Calculated properties

With r2SCAN, we obtain for an O atom (bonded to 4 Zn; 3.17 Å from the defect) at an O vacancy holding two H (charge +2; as one H on metal and a hydroxyl; the missing O was bonded to 4 In; nearest metals In at 2.3 Å, In at 2.3 Å, In at 2.3 Å, In at 2.6 Å and Ga at 3.6 Å) in amorphous InGaZnO4 of low density (5.53 g/cm³) (remark: not checked against measurements; a learned potential made the glass; without the cell's charged background, about 0.2 eV higher per unit of positive charge; with the core hole its sign may differ) an initial-state O 1s binding-energy shift (relative to its element's mean in the defect-free film) of -0.10 eV and an initial-state O 1s binding-energy shift (relative to the same atom without the defect) of 0.01 eV.